* chalcopyrite AIS, Zr replacing Ag (Zr_Ag), site fraction 1/10: DFT-r2SCAN ΔE_sub -0.03 eV
* BaLa2S4 (I-42d), Sb substituting for S, 1 in 16: DFT-r2SCAN ΔE_sub 3.65 eV
* tetragonal ScTiPd₆ intermetallic (P4/mmm), Au replacing Pd (Au_Pd) (next to 8 Pd and 4 Ti), site fraction 1/24: DFT-r2SCAN (remark: doubtful) ΔE_sub -0.07 eV
* alpha-bismuth triselenide, Hf replacing Bi (Hf_Bi), site fraction 1/14: rVV10 ΔE_sub -1.80 eV
* wurtz-stannite Cu₂CdSiS₄, Br replacing S (Br_S) (site 2 of 3), site fraction 1/16: r²SCAN+D3(BJ) ΔE_sub 1.98 eV
* alpha-germanium monotelluride, Zn replacing Ge (Zn_Ge), site fraction 1/16: r²SCAN+rVV10 (remark: doubtful: it includes the strain energy of another functional's geometry) ΔE_sub -0.31 eV
* tetragonal tantalum arsenide (I4₁md), Ag replacing Ta (Ag_Ta), site fraction 1/18: optPBE-vdW ΔE_sub 3.06 eV
* alpha-copper indium diselenide, Ir replacing In (Ir_In), site fraction 1/8: DFT-PBEsol ΔE_sub 2.53 eV